crystal	space group	case	functional	remark	result
Au1 Ca3	Pnma	-	DFT (r2SCAN)	-	D(E) averaged from about 0.4 eV below to about 0.4 eV above E$_{F}$ 0.787 states/eV per atom
NiTe2	Pa-3	neutral Ni vacancy, 24-atom cell, Te-rich	SevenNet-l3i5 (machine-learned potential)	-	energy of formation 0.04 eV
Ca1 F4 Hf2 O4 Zn1	Cm	-	DFT (PBE)	doubtful: it includes the strain energy of another functional's geometry	energy of mixing ΔE$_{mix}$ (reference states: CaHfO$_{2}$F$_{2}$ and ZnHfO$_{2}$F$_{2}$, both in space group R3m) -17.36 meV per atom
Ag1 Cu2 Sn1	Pmmn	-	DFT (PBEsol)	-	cell length a 4.417 angstrom; unit-cell parameter b 5.803 angstrom; c-axis length 4.780 angstrom; D$_{calc}$ 9.587 g/cm³; mean nearest-neighbor separation 2.699 angstrom; shortest interatomic contact 2.699 angstrom
In1 Sb1 Se1 Te2	R3m	-	PET-OMat-S+D3(BJ) (machine-learned potential)	-	polycrystalline shear modulus in the Voigt-Reuss-Hill approximation 9.69 GPa; E$_{VRH}$ 26.64 GPa; single-crystal elastic constant C11 66.21 GPa; single-crystal elastic constant C12 36.21 GPa; single-crystal elastic constant C13 25.87 GPa; single-crystal elastic constant C33 34.78 GPa
ordered Sc$_{0.5}$In$_{0.5}$N	P4/mmm	neutral vacancy on the Sc sublattice (V$_\text{Sc}$), 32-atom host supercell, chemical potentials taken from the elemental phases	DFT (PBEsol)	doubtful: it includes the strain energy of another functional's geometry	energy of formation 8.91 eV
F4 Pb1	I4/mmm	freestanding sheet, 3-layer	PBE+D3(BJ)	doubtful	directional harmonic mean hole mass ⟨1/m$_{h}$*⟩⁻¹ 5.130 m_0
ordered Sb$_{2}$Se$_{1.5}$TeS$_{0.5}$	Pm	-	PET-OMat-S+D3(BJ) (machine-learned potential)	-	bulk modulus 35 GPa
ReTe2	Pa-3	(110) surface, 6.9 Å film	DFT (PBE)	-	D(E) averaged from about 0.2 eV below to about 0.2 eV above E$_{F}$ 1.040 states/eV per atom
Al2CS	R3m	(11-20) surface, 5.1 Å film	DFT (PBEsol)	-	surface energy per unit area 0.97 J/m^2
Cu1 F4 In1	C2/m	-	DFT (PBEsol)	-	formation energy per atom -1.92 eV/atom
Ga1 In2 Te3	Immm	neutral antisite Te on the In sublattice (Te$_\text{In}$), 30-atom host supercell, chemical potentials taken from the elemental phases	MACE-MPA-0 (machine-learned potential)	-	energy of formation 0.83 eV
As1 Sb1 Sc2 Se4 Te2	Pm	-	DFT-LDA	-	average volume per atom 24.7 A^3/atom
Ir1 Ru1	P4/mmm	neutral vacancy on the Ir sublattice (V$_\text{Ir}$), 32-atom simulation cell	DFT (PBE)	-	D(E) averaged from about 0.4 eV below to about 0.4 eV above E$_{F}$ 1.059 states/eV per atom
δ-WN	P$\bar{6}$m2	(11$\bar{2}$0) surface, slab thickness = 5.7 Å	DFT-LDA	doubtful: it includes the strain energy of another functional's geometry	surface energy per unit area 2.23 J/m^2
Al1 Si3 Ti4	I4/mmm	As-for-Si substitution (As$_\text{Si}$) (next to 4 Si and 8 Ti), x_As = 16.7%	revPBE	-	D(E) averaged from about 0.4 eV below to about 0.4 eV above E$_{F}$ 0.635 states/eV per atom